When tetragonal ScHf2Sn2 (space group P4/mbm) is calculated with r²SCAN, the states at the Fermi level is 0.72 per eV per atom.